compound, symmetry, system, functional, remark, mean electron mass [electron masses]
ZnCdMgSe₂S, C2, -, WC, -, 0.13
Rh₃CoTe₄Br₄, R3m, -, r²SCAN+rVV10, doubtful: two programs disagree under rVV10, 0.60
Mg₂Ge₂Sb₃As, C2, -, mBEEF, -, 0.08
Al₂S₂Te, I4₁md, -, r²SCAN, -, 0.50
BiBaSbO₄, C2/m, -, r²SCAN+D3(BJ), -, 2.18
Sn₂Cs₄BrCl₃I₄, C2/m, -, r²SCAN, -, 0.25
HfPt4S4Se6, Cm, "sheet, 2 layers", rVV10, -, 0.57
hafnium tin nitride Hf₂SnN₄, Cmcm, -, r²SCAN, -, 0.61
AsP5, Cm, "sheet, 2 layers", r²SCAN+D3(BJ), -, 0.19
ZrVO4F, C2/m, -, LDA+U, -, 1.63
beryllium zinc sulfide BeZnS₂, Cm, -, PBEsol, -, 0.40
RhKSeS, C2/m, -, SOGGA, doubtful, 0.51
calcium magnesium sulfide Ca₂MgS₃, Immm, -, HISS, doubtful, 0.41
gold tin indium selenide AuSnInSe₃, Cmcm, -, HISS+SOC, -, 0.27
ordered Zn₀.₇₅Cd₀.₂₅Se₂, R-3, -, PBEsol, doubtful, 0.30
cobalt(III) chloride, C2/m, "atomically thin sheet, 1-layer slab", HSE06, doubtful, 3.04
Na2LiNb3Rh3In3, Imm2, -, BLYP, doubtful, 0.18
ZnPb₃STe₃, Amm2, -, GAM, doubtful: it relaxed to a cell whose proportions differ from the given one's by over 8%, 0.25
GeGaSbSe, P3m1, "sheet, 2 layers", rVV10, doubtful: the gap is so narrow that the bands may be inverted, 0.11
Ba2PN3, P-1, -, EV93, -, 0.69
hafnium zirconium tin sulfide Hf₂ZrSnS₈, C2/m, "atomically thin sheet, 1-layer slab", HSE06+D3(BJ), -, 0.37
Cd₆Te₅Se, Cm, -, LDA, -, 0.04
SnMg₃STeSe₂, Cm, -, mBJ, -, 0.38
SnCaBaAsP, Cmc2₁, -, PBEsol, doubtful, 0.29